## reduced-density amorphous InGaZnO4 (ρ = 5.24 g cm⁻³), Zn atom (bonded to 4 O at 1.92 to 2.04 Å), defect-free, quenched sample 6
r2SCAN with semicore states results
remark: such values missed their lab check; a learned potential made the glass
⁶⁷Zn quadrupole coupling constant (C_Q): -19.2 MHz

## LaF3(0001), reaction La(Me2amd)2* + F* → La vacancy + LaF(Me2amd)2(g) (Me2amd = N,N'-dimethylacetamidinate) at a top La atom (originally bonded to 9 F), 1.33 nm² cell
HSE06-D3(BJ)//r2SCAN+rVV10 results
remark: not checked against measurements; a state may be metastable
energy change on desorption of the etch product: 5.33 eV

## Ga2O3(010) (β phase, bare surface), ligand transfer O* + SiF4 → O-SiF3* + F*, which hands F to a top Ga atom (originally bonded to 3 O), 1.37 nm² cell
transition-state theory on ωB97M-V//r2SCAN+rVV10 results
remark: not checked against measurements; a higher saddle may lie on the way; the saddle covers only a later part of the step; the surface is metastable, as it has a lower form
log10 of the kinetic constant in s⁻¹ for the adsorbed molecule passing over the barrier at 150 °C: 10.9
log10 of the kinetic constant in s⁻¹ for the adsorbed molecule passing over the barrier at 250 °C: 11.3
log10 of the kinetic constant in s⁻¹ for the adsorbed molecule passing over the barrier at 350 °C: 11.6

## Ga-Zn-O in the amorphous phase (Ga:Zn at. ratio 1:1), O atom (bonded to 2 Ga and 1 Zn; 3.41 Å from the defect) at an O vacancy holding one H (charge +1; as H on metal; the missing O was bonded to 2 Ga and 2 Zn; nearest metals Zn at 1.6 Å, Zn at 1.9 Å, Ga at 3.1 Å, Zn at 3.1 Å and Ga at 3.2 Å)
r2SCAN results
remark: not checked against measurements; a learned potential made the glass; includes a lasting rearrangement of the glass; without the cell's charged background, about 0.2 eV higher per unit of positive charge; with the core hole its sign may differ
O 1s XPS binding energy shift (initial-state approximation) referenced to the mean of all O sites in the defect-free film: 0.01 eV
O 1s binding energy shift without final-state effects, relative to the same atom in the absence of the defect: -0.04 eV

## the reaction CHCHCO* → CCHCO* + H* on Ni(111)
r2SCAN+rVV10//rev-vdW-DF2 results
remark: not checked against measurements
reaction energy at infinite separation of the adsorbed species: 0.12 eV

## 4H-SiC (P63mc), F on C's site next to interstitial N, 4H polytype, charge +1, spin 1/2, on the hexagonal site of C, about Cs symmetry, nucleus: N with 3 Si at 1.78 to 1.86 Å and 1 F at 1.96 Å, part of the defect and with the most spin
DD-PBE0 on HSE06 geometries results
remark: a lower, rearranged state exists
isotropic part of the nitrogen-14 hyperfine tensor: 30.2 MHz
nitrogen-14 anisotropic hyperfine parameter (A∥ − a)/2: 35.8 MHz
¹⁴N nuclear quadrupole coupling constant: 2.31 MHz
Voronoi spin population of the atom: 0.663 electrons

## single W atom on freestanding single-vacancy (SV) graphene, one C atom removed
rev-vdW-DF2 on r2SCAN+rVV10 geometries results
remark: the same calculation in r2SCAN+rVV10 missed its lab check
E_sheet + E_free atom − E_sheet+atom at the most stable site: 8.82 eV
relative energy of the permeation transition state (reference: isolated atom): -4.67 eV
energy of the most strongly bound site measured from the adatom state on the pristine sheet: -8.14 eV
transition-state energy for passing through the sheet, relative to an adatom on the pristine sheet: -4.00 eV

## substitutional N at the S site in a freestanding 2H-MoS2 monolayer under a compressive biaxial strain of 2%
HSE06 results
most stable charge state for E_F at midgap: -1 e
maximum stable charge state: 0.00 e
lowest thermodynamically stable charge state: -1 e